Simulation summary

HSE06 gives the H–Si complex (H_{i}–Si_{Al}) in alpha-Al2O3 (net spin 0 μB at charge +2 and 1 μB at charge +1) (remark: it has rearranged away from the named sites; one charge is never the lowest (negative U); the pair isn't bound at some charges; such energies were too low in their lab check) a vertical photoionization energy for electron emission from charge state +1 of 6.62 eV and a vertical emission energy for recombination of a valence band hole with the defect in charge state +1 of 1.49 eV. HSE06 on r2SCAN geometries gives an In atom (bonded to 5 O; 3.70 Å from the defect) at an O vacancy holding one H (charge -1; as H on metal; the missing O was bonded to 2 In and 2 Zn; nearest metals Zn at 1.9 Å, In at 2.2 Å, In at 2.3 Å, Zn at 2.3 Å and Zn at 3.0 Å) in amorphous In-Ga-Zn oxide (In:Ga:Zn = 3:1:1) (remark: such values missed their lab check, which had only other elements; a learned potential made the glass; it may ionize in a larger cell; metals trap two of the electrons, and in HSE06 such forms are almost never as stable as charge +1) an indium-115 quadrupolar coupling C_Q of 251 MHz. r2SCAN predicts that amorphous W4N with one W atom replaced by La (mean over sites) (remark: not checked against measurements; a learned potential made the glass) has an E_f of the substitutional defect relative to bulk La and bulk W of 2.84 eV. ωB97M-V//ωB97X-D3(BJ) predicts that the gas-phase dissociation CoCp(SMe2)⁺ → Co(SMe2) + Cp⁺ (remark: not checked against measurements; a ground state's spin is unsure) has a 0 K dissociation energy of 6.19 eV. PBEsol gives the band of the bend of CH bonded to two C (the 3rd highest in wavenumber of 9 such; 2 modes per cell) at the reacting site after the step N-H* + SiPh(OMe)3 → N-SiPh(OMe)2* + MeOH on β-Si3N4(0001) with 6.0 NH2 and 6.0 NH per nm² (1.5 nm² cell) (remark: not checked against measurements; the product may have lower forms) an integrated IR absorption intensity per cell, polarised along the surface normal of 1.9 km/mol. r2SCAN on r2SCAN+rVV10 geometries gives a C atom (in C8H13Pt; bonded to 3 C and Pt) of the adsorbed product of the step Pt(MeCp)Me3 → Pt(MeCp)Me2* + Me* on bare Rh(111) (coverage 1.01 per nm²) (remark: the product may have lower forms) a ground-state Bader charge of C of -0.10 e and a local spin magnetic moment on C in the ground state of 0.11 Bohr magnetons. RPBE on r2SCAN geometries gives Zn diffusion via vacancies in hexagonal CMo [P-6m2, No. 187] (on C's site, paired with a vacancy of C) (remark: not checked against measurements; activation energies built on it missed their lab check) a migration energy in the (001) plane of 1.89 eV, an upper bound on the migration barrier for three-dimensional diffusion of 4.58 eV and a highest saddle-point energy for solute jumps, relative to the most stable solute–vacancy pair of 0.93 eV. rev-vdW-DF2 gives solid Dy(C10H10F7O2)3(bipy) (C10H10F7O2 has SMILES CC(C)(C)C(=O)C=C([O-])C(F)(F)C(F)(F)C(F)(F)F) (molecular crystal, space group P21/c, 4 formula units per primitive cell) (remark: this method missed its lab check on differences between like compounds; this functional's sublimation energies depend on the pseudopotentials) an E_sub (no ZPE or thermal corrections) of 192.9 kJ mol⁻¹, a ΔH_subl at 298 K (est., static energy less 2RT) of 188.0 kJ mol⁻¹, a static sublimation energy without molecular relaxation of 214.8 kJ mol⁻¹ and a ΔE_relax (isolated molecule, crystal geometry → optimized geometry) of -21.9 kJ mol⁻¹. rev-vdW-DF2//r2SCAN+rVV10 predicts that the reaction MeOH → OMe* + H* (dissociative adsorption) on bare InP(110) (1.47 nm² cell) (remark: r2SCAN+rVV10 missed its lab check on barriers) has an Ea from the adsorbed state of 1.40 eV, an apparent activation energy (TS relative to the separated reactants) of 0.53 eV and a reverse barrier of 0.90 eV. LAK on r2SCAN geometries predicts that a Zn atom (bonded to 4 O; to 5 O without the defect; 3.46 Å from the defect) at an O vacancy holding one H (charge -1; as H on metal; the missing O was bonded to 1 In, 1 Ga and 2 Zn; nearest metals Ga at 1.8 Å, Zn at 2.1 Å, In at 2.4 Å, Zn at 2.7 Å and Ga at 3.2 Å) in amorphous InGaZnO_x (In/Ga/Zn molar ratio 3/2/1) (remark: such values missed their lab check; a learned potential made the glass; it may ionize in a larger cell; metals trap two of the electrons, and in HSE06 such forms are almost never as stable as charge +1) has a zinc-67 quadrupolar coupling C_Q of 26.3 MHz. PBEsol predicts that the band of the bend of SiH bonded to two Ge and Si (the higher in wavenumber of 2 such; one mode per cell) at the reacting site before the step Cl* + H* → HCl(g) (at neighbouring atoms of two dimers in one row (Si-Cl and Si-H)) on otherwise clean Si0.25Ge0.75(001)-2×1 (2.5 nm² cell) (remark: not checked against measurements; rough, from few k-points) has an IIR per cell (in-plane, x + y) of 760 km/mol. transition-state theory on r2SCAN+rVV10 predicts that the etch step (*NH)SiF2(CH3) + HF(g) + H2O(g) → *NH2 + H2O(g) + SiF3(CH3)(g) (HF breaking the last Si-N back bond, with H2O as the proton's relay) on α-cristobalite SiO2(101) with 4.9 single silanols per nm² (1.63 nm² cell) (remark: this method missed its lab check on barriers; the products lie above the transition state) has a log10 k (k in s⁻¹, reaction from the adsorbed state, 25 °C) of 2.0, a log10 k (k in s⁻¹, reaction from the adsorbed state, 250 °C) of 6.1 and a log10 k (k in s⁻¹, reaction from the adsorbed state, 600 °C) of 8.2. rev-vdW-DF2 gives TiF4 on the Al-terminated (110) surface of γ-TiAl bearing 8.8 H atoms per nm² (1.37 nm² cell) (remark: this method missed its lab check on clean surfaces) an energy of adsorption (negative = exothermic) of -2.52 eV and a ΔE_ads relative to the clean surface (positive = weaker adsorption) of -0.01 eV. PBEsol on r2SCAN+rVV10 geometries predicts that perovskite BaTiO3 where K substitutes for 1 Ba and Ta substitutes for 1 Ti, per 8 formula units (one quasi-random cell, stress-free, space group Cm, pseudocubic axes a ≤ b ≤ c) (remark: not checked against measurements) has an average a-axis dynamical effective charge of titanium of 6.20 e, a mean Ti BEC along b of 6.20 e, an average Born effective charge of Ti along the c axis of 6.17 e, an average a-axis dynamical effective charge of tantalum of 7.86 e, a mean Ta BEC along b of 7.86 e and an average Born effective charge of Ta along the c axis of 7.82 e. r2SCAN with half a core hole gives an O atom (neighbours Ga at 1.81 Å (which has 4 O), Ga at 1.92 Å (5 O), Zn at 2.02 Å (4 O)) in amorphous Ga-Zn-O with Ga:Zn = 5:1 (defect-free, quenched sample 5, 1 eV broadening, energy scale calibrated to ZnO's measured peak) (remark: such values missed their lab check; a learned potential made the glass) an O K-edge absorption onset at a cross section of 0.25 Mb of 532.16 eV, an O K-edge absorption centroid position in the 528–548 eV window of 539.28 eV, a photon energy of the 1st of 2 absorption maxima at the oxygen K edge of 534.7 eV and an O K-edge absorption peak energy (2nd of 2 peaks) of 540.2 eV. r2SCAN predicts that V_O–F complex near the a-HfO2/a-SiO2 interface (1.5 Å into the amorphous SiO2 from interface 1) (remark: one site in one model; not checked against measurements) has a binding energy of F relative to a free F atom (positive if bound), charge state +1 before and after binding of 6.98 eV, a binding energy of F relative to a free F atom (positive if bound), charge state 0 before and after binding of 5.19 eV, a detachment energy of fluorine as a free atom when the Fermi level lies at the valence band edge of amorphous HfO2 of 3.92 eV, a F binding energy with EF at midgap of a-HfO2 (free-atom reference, positive = bound) of 6.15 eV and an energy released on binding a free F atom, with the Fermi level at the conduction-band minimum of amorphous HfO2 of 5.19 eV. HSE06 gives a Zn dopant on a Ga site in luzonite Ga0.75Al0.25As [P-43m, No. 215] (an ordered alloy, with the pure elements as reservoirs) (remark: not checked against measurements) a formation energy with the Fermi level at midgap of 0.36 eV, a ground-state defect charge for EF − EV = Eg/2 of -1 e and a defect formation energy at the valence band maximum (q = -1) of 1.20 eV. HISS predicts that nitrogen on the oxygen site near the interface of a-HfO2 on a-InGaZn4O7 (4.0 Å into the amorphous InGaZn4O7 from interface 2, at a site bonded to 1 Ga + 2 Zn, Fermi level at the VBM of amorphous InGaZn4O7, against N2 molecules and O2 molecules) (remark: one site in one model; not checked against measurements) has an E_f (q = +3) of -1.64 eV, an E_f (q = +1) of 2.42 eV and an E_f (q = 0) of 4.62 eV. r2SCAN with a full core hole gives an O atom (neighbours Ga at 1.83 Å (which has 4 O), Zn at 1.98 Å (4 O), Zn at 2.04 Å (5 O), In at 2.63 Å (6 O)) in non-crystalline InGaZnO4 formed by cooling at 3 kelvin per picosecond (defect-free, quenched sample 8, 1 eV broadening, energy scale calibrated to ZnO's measured peak) (remark: not checked against measurements; a learned potential made the glass) an O K-edge absorption intensity at the top of peak 1 of 2 (as a cross section) of 1.11 Mb and an O K-edge XAS intensity at the top of peak 2 of 2 (as a cross section) of 1.02 Mb. r2SCAN molecular dynamics gives one impact of a neutral 25 eV He atom on bare Mo(110) (incident along the normal, aimed at a point 0.1 Å from the highest Mo atom, on a line that passes 0.10 Å from Mo at the top and 1.47 Å from Mo 2.1 Å below the top, slab at 0 K, depths below the host's highest atom, negative above it) (remark: one trajectory, not a mean) a depth of the projectile at t = 0.4 fs of -3.42 Å, a depth of the projectile at t = 2.2 fs of -2.77 Å, a depth of the projectile at t = 4.1 fs of -2.12 Å, a depth of the projectile at t = 6 fs of -1.47 Å, a depth of the projectile at t = 8.5 fs of -0.94 Å and a depth of the projectile at t = 9.6 fs of -1.10 Å. optB86b-vdW on r2SCAN geometries gives Ru impurity in cubic Ni3Si [Pm-3m, No. 221] (rich limits set by the pure elements or spontaneous vacancies, ignoring other compounds) (remark: not checked against measurements; this route is in doubt) an equilibrium activation energy for diffusion by the interstitial mechanism, relative to its most stable site (Ni-rich limit) of 4.21 eV and an equilibrium activation energy for diffusion by the interstitial mechanism, relative to its most stable site (Si-rich limit) of 4.81 eV. one-shot HSE06 on r2SCAN+rVV10 orbitals and geometries gives a free-standing (100)-cut slab of CaF₂-type CeO2 (Fm-3m) containing 6 cation planes (with 1 × (O replaced by 2 Cl) on each face per 29 Å² cell) (remark: not checked against measurements; one-shot gaps come out too wide in this compound; the k-mesh can miss a band edge) an average electron affinity (EA) of the top and bottom surfaces of 5.08 eV and a computed Eg (counting any surface states) of 3.62 eV. r2SCAN on HSE06 geometries gives the Te–Te complex (Te_{Si}–Te_{Si}) in diamond cubic Si [Fd-3m, No. 227] (charge +1, spin 1/2, about C3v symmetry, nucleus: Si with 3 Si at 2.33 to 2.35 Å and 1 Te at 2.57 Å, 4.88 Å from the atom with the most spin, mean of 3 alike) (remark: probably depends on the cell's size; the isotropic part lacks core polarization) a ²⁹Si Fermi contact term of -2.37 MHz and a ²⁹Si anisotropic HFCC A_aniso (A∥ = A_iso + 2A_aniso) of -0.96 MHz. binary-encounter-Bethe (BEB) theory on G0W0 levels//ωB97X-D3(BJ) gives gaseous W(CO)4(OH2) (name: aquatetracarbonyltungsten) (remark: not checked against measurements) a total electron-impact ionization cross section at 8 eV of 0.295 Å², a total electron-impact ionization cross section at 10 eV of 1.58 Å², a total electron-impact ionization cross section at 12 eV of 2.74 Å², a total electron-impact ionization cross section at 15 eV of 4.39 Å², a total electron-impact ionization cross section at 20 eV of 8.61 Å² and a total electron-impact ionization cross section at 30 eV of 15.0 Å². transition-state theory with Eckart tunneling on ωB97M-V//ωB97X-D3(BJ) gives the homogeneous gas-phase protolytic reaction between Nb(OH)2F3 and H2O producing Nb(OH)3F2 and HF (remark: this method missed its lab check on rates; a lower saddle may exist) a log10 of the per-collision reaction probability at 100 °C in the high-pressure limit of -6.2, a log10 of the per-collision reaction probability at 200 °C in the high-pressure limit of -5.8, a log10 of the per-collision reaction probability at 300 °C in the high-pressure limit of -5.5 and a log10 of the per-collision reaction probability at 400 °C in the high-pressure limit of -5.3. r2SCAN with half a core hole predicts that an O atom (neighbours In at 2.14 Å (which has 6 O), In at 2.14 Å (6 O), In at 2.16 Å (6 O), In at 2.26 Å (6 O)) in amorphous In-Zn oxide (In:Zn = 2:1) (defect-free, quenched sample 8, 1 eV broadening, energy scale calibrated to ZnO's measured peak) (remark: not checked against measurements; a learned potential made the glass) has an O K-edge absorption intensity at the top of peak 1 of 2 (as a cross section) of 0.98 Mb and an O K-edge XAS intensity at the top of peak 2 of 2 (as a cross section) of 1.21 Mb. r2SCAN ΔSCF on r2SCAN+rVV10 geometries gives a Cl atom (bonded to Al; accepting an H bond from O; one of 2 alike) of intact adsorbed AlCl3 on hydroxylated monoclinic HfO2(001) surface (7.6 bridging OH/nm²) (coverage 0.95 per nm²) (remark: not checked against measurements; at best metastable, as a reacted form is lower) a Cl 2p3/2 BE shift (reference: Cl attached to Al in AlCl3 vapor) of -2.18 eV, an initial-state contribution to the Cl 2p3/2 core-level shift relative to Cl bonded to Al in gas-phase AlCl3 of -1.02 eV and a final-state effect on the Cl 2p3/2 core-electron binding energy shift from Cl bonded to Al in gaseous AlCl3 of -1.16 eV. PBEsol gives diffusion of the pair of substitutional S and a vacancy on Al sites along the Σ5 (310)[001] symmetric tilt grain boundary in CsCl-type IrAl (remark: not checked against measurements) a defect formation energy at the boundary minus that of the same defect in bulk IrAl of -2.01 eV. HSE06 predicts that O vacancy in the vicinity of the a-SiO2/a-ZrO2 interface (0.6 Å into the amorphous ZrO2 from interface 2, at a site bonded to 1 Si + 2 Zr, Fermi level at the VBM of amorphous ZrO2, against O2 molecules) (remark: one site in one model; a nearby site is lower; a lower state of another sort isn't counted; not checked against measurements) has an E_f (q = +1) of 3.53 eV. PW6B95-D3(BJ)//ωB97X-D3(BJ) predicts that the gas-phase protolysis TaBr5 + (CH3)2NNH2 → Ta(CH3N(CH3)NH)Br4 + HBr (remark: the same calculation in ωB97M-V missed its lab check on activation energies) has a singlet TS enthalpy relative to isolated reactants (T = 298 K) of -8.7 kJ mol⁻¹. r2SCAN+rVV10 predicts that the etch step *Al + *NH2 + HF(g) → *Al-F + NH3(g) (HF turning NH2 into NH3; once the site has reacted with 1 HF) on AlN(10-10) surface with one terminal Al-F bond per top-layer Al and one terminal N-H bond per top-layer N (0.93 nm² cell) (remark: the saddle covers only a later part of the step) has a Al-F distance at the transition state (a bond that the reaction forms) of 2.86 Å, a N-H distance at the transition state (a bond that the reaction forms) of 1.42 Å, a fluorine–hydrogen separation in the transition state for the bond that breaks of 1.05 Å, a N-Al distance at the TS (shorter of the two bonds cleaved) of 1.87 Å and a N-Al bond length at the saddle point, longer of two broken bonds of 3.76 Å. DD-r2SCAN gives the Li–Li complex (Li_{Zn}–Li_{Zn}) in wurtzite OZn (in its lowest form at each charge) (remark: not checked against measurements) a defect relaxation volume for q = 0 of 2.0 Å^3, a strain derivative of the formation energy in charge state 0 under tensile biaxial strain in the (001) plane of -11 meV/%, a strain derivative of the defect formation energy for uniaxial stress along [100] (tensile strain positive), charge state 0, minimum over defect orientations of -33 meV/% and a strain derivative of the defect formation energy for uniaxial stress along [100] (tensile strain positive), charge state 0, maximum over defect orientations of 42 meV/%.